compound & space group & method & result \\
\hline
MnC2O4·3H2O & Pcca, orthorhombic & r²SCAN+U+rVV10 & number of 3d electrons per manganese atom in filled states 5.2; normalized first moment of the occupied Mn 3d projected density of states about the VBM -1.81 eV; number of 1s electrons per hydrogen atom in filled states 0.4; normalized first moment of the occupied H 1s projected density of states about the VBM -8.06 eV; number of 2p electrons per carbon atom in filled states 1.9; normalized first moment of the occupied C 2p projected density of states about the VBM -7.35 eV \\
Ge2 O7 Sr1 V1 & C2, monoclinic & r²SCAN+U & number of 4s electrons per germanium atom in filled states 0.5; normalized first moment of the occupied Ge 4s projected density of states about the VBM -8.05 eV; number of 4p electrons per germanium atom in filled states 1.0; normalized first moment of the occupied Ge 4p projected density of states about the VBM -4.92 eV; number of 3d electrons per vanadium atom in filled states 2.9; normalized first moment of the occupied V 3d projected density of states about the VBM -3.18 eV \\
C11H9CeN2O7 & P-1 & r²SCAN+rVV10 & number of 4f electrons per cerium atom in filled states 1.2; normalized first moment of the occupied Ce 4f projected density of states about the VBM -0.30 eV; number of 2p electrons per carbon atom in filled states 2.3; normalized first moment of the occupied C 2p projected density of states about the VBM -7.09 eV; number of 2p electrons per oxygen atom in filled states 4.7; normalized first moment of the occupied O 2p projected density of states about the VBM -5.81 eV \\
Bi1 In6 Sn1 & P4/mmm, tetragonal & DFT-r2SCAN & number of 5s electrons per indium atom in filled states 1.4; In 5s-band center vs. EF (occupied states) -4.48 eV; number of 5p electrons per indium atom in filled states 1.6; In 5p-band center vs. EF (occupied states) -3.68 eV; number of 5s electrons per tin atom in filled states 1.6; Sn 5s-band center vs. EF (occupied states) -6.58 eV \\
Ga4 Ge2 Ru1 Y2 & I4/mmm, tetragonal & DFT-r2SCAN & number of 4p electrons per gallium atom in filled states 1.9; Ga 4p-band center vs. EF (occupied states) -3.90 eV; number of 4s electrons per germanium atom in filled states 1.4; Ge 4s-band center vs. EF (occupied states) -8.40 eV; number of 4p electrons per germanium atom in filled states 2.9; Ge 4p-band center vs. EF (occupied states) -2.49 eV \\
K2 Np1 Se6 Y2 & C2/m, monoclinic & r²SCAN+rVV10 & number of 3p electrons per potassium atom in filled states 6.0; normalized first moment of the occupied K 3p projected density of states about the VBM -13.08 eV; number of 4d electrons per yttrium atom in filled states 1.7; number of 6d electrons per neptunium atom in filled states 2.3; number of 5f electrons per neptunium atom in filled states 3.9; normalized first moment of the occupied Np 5f projected density of states about the VBM -0.47 eV \\
Ag2 Ge1 O6 Sc2 & C2/m, monoclinic & DFT-r2SCAN & number of 4d electrons per silver atom in filled states 9.7; normalized first moment of the occupied Ag 4d projected density of states about the VBM -2.73 eV; number of 3d electrons per scandium atom in filled states 1.2; normalized first moment of the occupied Sc 3d projected density of states about the VBM -3.63 eV; number of 4s electrons per germanium atom in filled states 0.6; normalized first moment of the occupied Ge 4s projected density of states about the VBM -8.17 eV \\
C20H20S4Sn & I-4, tetragonal & r²SCAN+rVV10 & number of 1s electrons per hydrogen atom in filled states 0.7; normalized first moment of the occupied H 1s projected density of states about the VBM -5.46 eV; number of 3p electrons per sulfur atom in filled states 3.9; normalized first moment of the occupied S 3p projected density of states about the VBM -3.27 eV \\
Ba2 Bi3 Sn1 & Pnma, orthorhombic & r²SCAN+rVV10 & number of 5p electrons per barium atom in filled states 6.0; Ba 5p-band center vs. EF (occupied states) -14.19 eV; number of 5s electrons per tin atom in filled states 1.6; Sn 5s-band center vs. EF (occupied states) -7.18 eV; number of 5p electrons per tin atom in filled states 2.6; number of 6s electrons per bismuth atom in filled states 1.9 \\
Ir3 Rh1 Sn4 Sr2 & P-4m2, tetragonal & DFT-r2SCAN & number of 4d electrons per rhodium atom in filled states 8.6; Rh 4d-band center vs. EF (occupied states) -2.38 eV; number of 5d electrons per iridium atom in filled states 8.3; Ir 5d-band center vs. EF (occupied states) -2.52 eV; number of 5s electrons per tin atom in filled states 1.4; Sn 5s-band center vs. EF (occupied states) -7.96 eV \\
Be1 H4 Rb2 & Pnma, orthorhombic & DFT-r2SCAN & number of 4p electrons per rubidium atom in filled states 6.0; normalized first moment of the occupied Rb 4p projected density of states about the VBM -9.50 eV; number of 1s electrons per hydrogen atom in filled states 1.2; normalized first moment of the occupied H 1s projected density of states about the VBM -0.95 eV \\
Mg1 Rh2 Si2 Y1 & P-3m1, trigonal & DFT-r2SCAN & number of 4d electrons per yttrium atom in filled states 2.1; Y 4d-band center vs. EF (occupied states) -2.39 eV; number of 4d electrons per rhodium atom in filled states 8.5; Rh 4d-band center vs. EF (occupied states) -3.24 eV; number of 3p electrons per silicon atom in filled states 3.0; Si 3p-band center vs. EF (occupied states) -3.60 eV \\